Computed values

amorphous InZnO_x (In/Zn = 2/1), O atom (bonded to 2 In and 2 Zn; 3.89 Å from the defect) at an O vacancy (charge +2; the missing O was bonded to 4 In; nearest metals In at 2.4 Å, In at 2.4 Å, In at 2.7 Å, In at 2.9 Å and Zn at 3.6 Å) / HSE06 on r2SCAN geometries (remark: such values missed their lab check; a learned potential made the glass) / quadrupole coupling C_Q of ¹⁷O -2.46 MHz
amorphous In-Ga-Zn oxide (In:Ga:Zn = 3:1:1), O atom (bonded to 1 In and 3 Zn; 2.77 Å from the defect) at an O vacancy with one H 2.1 Å away (charge -1; as H on metal; the missing O was bonded to 1 In and 3 Zn; the metals nearest to the vacant site are Zn at 1.6 Å, Zn at 1.9 Å, In at 2.0 Å, Zn at 2.7 Å and Zn at 3.3 Å) / LAK on r2SCAN geometries (remark: such values missed their lab check; a learned potential made the glass; it may ionize in a larger cell; metals trap two of the electrons, and in HSE06 such forms are almost never as stable as charge +1) / quadrupole coupling C_Q of ¹⁷O 2.55 MHz
amorphous In-Zn oxide (In:Zn = 1:1), O atom (bonded to 3 In at 2.11 to 2.13 Å), defect-free, quenched sample 5 / r2SCAN with semicore states (remark: such values missed their lab check; a learned potential made the glass) / quadrupole coupling C_Q of ¹⁷O 3.57 MHz
amorphous In-Ga-Zn oxide (In:Ga:Zn = 1:3:2), O atom (bonded to 2 Ga and 1 Zn; 3.53 Å from the defect) at interstitial H (charge -1; as H on metal; nearest metals Ga at 1.6 Å, Zn at 2.3 Å, Zn at 2.4 Å, Ga at 2.7 Å and Zn at 3.1 Å) / r2SCAN (remark: such values missed their lab check; a learned potential made the glass; usually not the lowest form at this charge) / quadrupole coupling C_Q of ¹⁷O 5.60 MHz / field-gradient asymmetry η 0.49
amorphous phase of In-Ga-Zn-O with 1:4:1 cation stoichiometry, O atom (bonded to 2 Ga; 3.58 Å from the defect) at interstitial H (charge +1; as a hydroxyl; nearest metals Ga at 2.4 Å, In at 2.7 Å, Ga at 3.0 Å, Zn at 3.1 Å and Ga at 3.4 Å) / HSE06 on r2SCAN geometries (remark: such values missed their lab check; a learned potential made the glass) / quadrupole coupling C_Q of ¹⁷O -5.39 MHz
amorphous In-Zn oxide (In:Zn = 5:1), O atom (bonded to 1 In and 3 Zn; 2.81 Å from the defect) at interstitial H (charge -1; as a hydroxyl; nearest metals Zn at 2.5 Å, Zn at 2.7 Å, In at 2.8 Å, In at 2.8 Å and In at 2.9 Å) / r2SCAN (remark: such values missed their lab check; a learned potential made the glass; it may ionize in a larger cell; metals trap two of the electrons, and in HSE06 such forms are almost never as stable as charge +1; the sign means little, as η is near 1) / quadrupole coupling C_Q of ¹⁷O 1.90 MHz / field-gradient asymmetry η 0.92
amorphous GaZnO_x (Ga/Zn = 1/1), O atom (bonded to 1 Ga and 2 Zn; 2.83 Å from the defect) at an O vacancy holding one H (charge +1; as H on metal; the missing O was bonded to 2 Ga and 1 Zn; nearest metals Ga at 1.8 Å, Ga at 1.9 Å, Zn at 2.6 Å, Zn at 2.9 Å and Ga at 3.3 Å) / LAK on r2SCAN geometries (remark: such values missed their lab check; a learned potential made the glass; the sign means little, as η is near 1) / quadrupole coupling C_Q of ¹⁷O -3.50 MHz
amorphous phase of In-Ga-Zn-O with 1:1:2 cation stoichiometry, O atom (bonded to 2 Ga and 1 Zn; 3.21 Å from the defect) at interstitial H (charge -1; as H on metal; nearest metals Ga at 1.7 Å, Zn at 1.8 Å, Zn at 2.3 Å, Ga at 2.4 Å and Ga at 3.5 Å) / LAK on r2SCAN geometries (remark: such values missed their lab check; a learned potential made the glass; usually not the lowest form at this charge) / quadrupole coupling C_Q of ¹⁷O 5.06 MHz
amorphous phase of In-Ga-Zn-O with 2:1:3 cation stoichiometry, O atom (bonded to 2 In and 1 Zn; 3.47 Å from the defect) at an O vacancy holding one H (charge -1; as H on metal; the missing O was bonded to 3 In; nearest metals In at 2.1 Å, In at 2.6 Å, In at 2.6 Å, Ga at 2.6 Å and Ga at 3.1 Å) / LAK on r2SCAN geometries (remark: such values missed their lab check; a learned potential made the glass; the structure isn't a minimum in HSE06; it may ionize in a larger cell; metals trap two of the electrons, and in HSE06 such forms are almost never as stable as charge +1) / quadrupole coupling C_Q of ¹⁷O 4.79 MHz
amorphous In-Ga oxide (In:Ga = 1:5), O atom (bonded to 2 Ga at 1.78 to 1.80 Å), defect-free, quenched sample 3 / LAK on r2SCAN geometries (remark: such values missed their lab check; a learned potential made the glass) / quadrupole coupling C_Q of ¹⁷O 4.07 MHz
amorphous GaZnO_x (Ga/Zn = 2/1), O atom (bonded to 3 Ga; 2.51 Å from the defect) at an O vacancy with one H 2.8 Å away (charge -1; as H on metal; the missing O was bonded to 2 Ga and 1 Zn; the metals nearest to the vacant site are Ga at 1.5 Å, Ga at 1.5 Å, Zn at 2.6 Å, Ga at 3.5 Å and Zn at 3.5 Å) / LAK on r2SCAN geometries (remark: such values missed their lab check; a learned potential made the glass; metals trap two of the electrons) / quadrupole coupling C_Q of ¹⁷O 4.51 MHz
amorphous In-Ga oxide (In:Ga = 1:1), O atom (bonded to 3 In and 1 Ga; 2.89 Å from the defect) at interstitial H (charge -1; as a hydroxyl; nearest metals In at 2.4 Å, Ga at 2.4 Å, Ga at 2.5 Å, Ga at 2.8 Å and Ga at 3.1 Å) / HSE06 on r2SCAN geometries (remark: such values missed their lab check; a learned potential made the glass; it may ionize in a larger cell; metals trap two of the electrons, and in HSE06 such forms are almost never as stable as charge +1) / quadrupole coupling C_Q of ¹⁷O 4.23 MHz
amorphous In-Ga-Zn oxide (In:Ga:Zn = 1:1:4), O atom (bonded to 1 Ga and 2 Zn; 1.71 Å from the defect) at an O vacancy holding two H (charge +2; as one H on metal and a hydroxyl; the missing O was bonded to 2 In and 2 Zn; nearest metals In at 1.9 Å, Zn at 2.1 Å, Zn at 2.2 Å, Ga at 3.1 Å and In at 3.2 Å) / LAK on r2SCAN geometries (remark: such values missed their lab check; a learned potential made the glass) / quadrupole coupling C_Q of ¹⁷O 4.51 MHz
amorphous InGaZnO4 (a-InGaZnO4), O atom (bonded to 2 Ga and 1 Zn; 3.26 Å from the defect) at an O vacancy holding one H (charge -1; as H on metal; the missing O was bonded to 1 Ga and 3 Zn; nearest metals Zn at 1.6 Å, Zn at 1.8 Å, Ga at 1.9 Å, Zn at 2.0 Å and In at 3.4 Å) / r2SCAN (remark: such values missed their lab check; a learned potential made the glass; metals trap two of the electrons, and in HSE06 such forms are almost never as stable as charge +1) / quadrupole coupling C_Q of ¹⁷O 4.38 MHz / field-gradient asymmetry η 0.65
amorphous phase of In-Ga-Zn-O with 2:3:1 cation stoichiometry, O atom (bonded to 1 In and 2 Ga; 3.06 Å from the defect) at an O vacancy (charge 0; the missing O was bonded to 2 In, 1 Ga and 1 Zn; nearest metals Zn at 1.6 Å, Ga at 1.7 Å, In at 2.4 Å, In at 2.6 Å and In at 3.5 Å) / HSE06 on r2SCAN geometries (remark: such values missed their lab check; a learned potential made the glass) / quadrupole coupling C_Q of ¹⁷O 4.86 MHz
amorphous GaZnO_x (Ga/Zn = 1/5), O atom (bonded to 1 Ga and 3 Zn at 1.83 to 2.34 Å), quenched, defect-free, sample ID 4 / r2SCAN with semicore states (remark: such values missed their lab check; a learned potential made the glass) / quadrupole coupling C_Q of ¹⁷O 3.43 MHz
amorphous phase of In-Ga-Zn-O with 3:2:1 cation stoichiometry, O atom (bonded to 1 In and 2 Ga; 3.03 Å from the defect) at an O vacancy holding two H (charge 0; as two H on metals; the missing O was bonded to 2 In, 1 Ga and 1 Zn; nearest metals Zn at 1.7 Å, Ga at 2.0 Å, In at 2.8 Å, In at 2.8 Å and In at 3.2 Å) / HSE06 on r2SCAN geometries (remark: such values missed their lab check; a learned potential made the glass; includes a lasting rearrangement of the glass) / quadrupole coupling C_Q of ¹⁷O 6.52 MHz
amorphous GaZnO_x (Ga/Zn = 1/2), O atom (bonded to 1 Ga and 3 Zn at 1.87 to 2.08 Å), quenched, defect-free, sample ID 5 / LAK on r2SCAN geometries (remark: such values missed their lab check; a learned potential made the glass) / quadrupole coupling C_Q of ¹⁷O -3.51 MHz
amorphous InZnO_x (In/Zn = 1/3), O atom (neighbours Zn at 1.93 Å (which has 4 O), Zn at 2.01 Å (5 O), In at 2.11 Å (6 O), Zn at 2.23 Å (4 O); 3.99 Å from the defect) at interstitial H (charge -1; as H on metal; nearest metals Zn at 1.5 Å, Zn at 1.8 Å, Zn at 2.1 Å, Zn at 2.7 Å and Zn at 3.1 Å) / HSE06 on r2SCAN geometries (remark: such values missed their lab check; a learned potential made the glass; usually not the lowest form at this charge) / quadrupole coupling C_Q of ¹⁷O 2.29 MHz / field-gradient asymmetry η 0.42
amorphous InGaO_x (In/Ga = 2/1), O atom (bonded to 3 In; 3.15 Å from the defect) at an O vacancy holding one H (charge -1; as H on metal; the missing O was bonded to 2 In and 1 Ga; nearest metals Ga at 1.9 Å, In at 2.1 Å, In at 2.3 Å, In at 3.2 Å and Ga at 3.3 Å) / r2SCAN (remark: such values missed their lab check; a learned potential made the glass; metals trap two of the electrons, and in HSE06 such forms are almost never as stable as charge +1) / quadrupole coupling C_Q of ¹⁷O 3.23 MHz / field-gradient asymmetry η 0.59
amorphous phase of In-Ga-Zn-O with 3:1:2 cation stoichiometry, O atom (bonded to 3 In and 1 Zn; 3.39 Å from the defect) at an O vacancy with one H 3.3 Å away (charge -1; as H on metal; the missing O was bonded to 3 In and 1 Zn; the metals nearest to the vacant site are In at 1.7 Å, In at 2.1 Å, In at 2.5 Å, In at 2.7 Å and Zn at 3.7 Å) / r2SCAN (remark: such values missed their lab check; a learned potential made the glass; it may ionize in a larger cell; metals trap two of the electrons, and in HSE06 such forms are almost never as stable as charge +1) / quadrupole coupling C_Q of ¹⁷O 2.68 MHz / field-gradient asymmetry η 0.63
amorphous phase of In-Ga-Zn-O with 1:2:1 cation stoichiometry, O atom (bonded to 1 In, 2 Ga and 1 Zn; to 2 Ga and 1 Zn without the defect; 2.49 Å from the defect) at interstitial H (charge -1; as H on metal; nearest metals In at 1.7 Å, Ga at 1.8 Å, Ga at 2.5 Å, Zn at 3.1 Å and Ga at 3.4 Å) / LAK on r2SCAN geometries (remark: such values missed their lab check; a learned potential made the glass; usually not the lowest form at this charge; includes a lasting rearrangement of the glass) / quadrupole coupling C_Q of ¹⁷O -4.42 MHz
amorphous phase of In-Ga-Zn-O with 2:1:2 cation stoichiometry, O atom (bonded to 1 In, 1 Ga and 1 Zn; 3.19 Å from the defect) at an O vacancy holding one H (charge +1; as H on metal; the missing O was bonded to 2 In and 1 Ga; nearest metals In at 2.0 Å, Ga at 2.0 Å, In at 2.1 Å, Ga at 3.2 Å and Zn at 3.6 Å) / HSE06 on r2SCAN geometries (remark: such values missed their lab check; a learned potential made the glass; includes a lasting rearrangement of the glass; the sign means little, as η is near 1) / quadrupole coupling C_Q of ¹⁷O 4.78 MHz
amorphous InZnO_x (In/Zn = 1/5), O atom (bonded to 2 In and 2 Zn at 1.97 to 2.33 Å), quenched, defect-free, sample ID 6 / r2SCAN with semicore states (remark: such values missed their lab check; a learned potential made the glass) / quadrupole coupling C_Q of ¹⁷O 1.69 MHz
amorphous phase of In-Ga-Zn-O with 10:1:1 cation stoichiometry, O atom (bonded to 3 In; 2.74 Å from the defect) at an O vacancy holding two H (charge +2; as one H on metal and a hydroxyl; the missing O was bonded to 2 In and 1 Ga; nearest metals Ga at 1.8 Å, In at 2.0 Å, In at 2.3 Å, In at 3.2 Å and In at 3.5 Å) / LAK on r2SCAN geometries (remark: such values missed their lab check; a learned potential made the glass) / quadrupole coupling C_Q of ¹⁷O 3.83 MHz
amorphous phase of In-Ga-Zn-O with 4:1:1 cation stoichiometry, O atom (bonded to 2 In and 1 Zn; 3.60 Å from the defect) at interstitial H (charge -1; as a hydroxyl; nearest metals In at 2.5 Å, In at 2.5 Å, Zn at 2.5 Å, In at 2.8 Å and In at 3.0 Å) / r2SCAN (remark: such values missed their lab check; a learned potential made the glass; metals trap two of the electrons, and in HSE06 such forms are almost never as stable as charge +1; includes a lasting rearrangement of the glass; the sign means little, as η is near 1) / quadrupole coupling C_Q of ¹⁷O -5.51 MHz / field-gradient asymmetry η 0.97
amorphous phase of In-Ga-Zn-O with 4:2:3 cation stoichiometry, O atom (bonded to 3 In and 1 Zn; 3.50 Å from the defect) at an O vacancy holding one H (charge -1; as H on metal; the missing O was bonded to 3 In and 1 Zn; nearest metals In at 2.0 Å, In at 2.0 Å, Zn at 2.3 Å, In at 2.7 Å and Zn at 3.2 Å) / LAK on r2SCAN geometries (remark: such values missed their lab check; a learned potential made the glass; it may ionize in a larger cell; metals trap two of the electrons, and in HSE06 such forms are almost never as stable as charge +1) / quadrupole coupling C_Q of ¹⁷O 2.07 MHz
amorphous InGaO_x (In/Ga = 3/1), O atom (bonded to 3 In and 1 Ga at 1.93 to 2.32 Å), quenched, defect-free, sample ID 5 / r2SCAN with semicore states (remark: such values missed their lab check; a learned potential made the glass) / quadrupole coupling C_Q of ¹⁷O 2.71 MHz
amorphous GaZnO_x (Ga/Zn = 5/1), O atom (bonded to 3 Ga; 3.02 Å from the defect) at an O vacancy with one H 2.4 Å away (charge -1; as H on metal; the missing O was bonded to 3 Ga; the metals nearest to the vacant site are Ga at 1.5 Å, Ga at 1.7 Å, Ga at 2.1 Å, Ga at 3.1 Å and Zn at 3.4 Å) / LAK on r2SCAN geometries (remark: such values missed their lab check; a learned potential made the glass; metals trap two of the electrons) / quadrupole coupling C_Q of ¹⁷O 4.51 MHz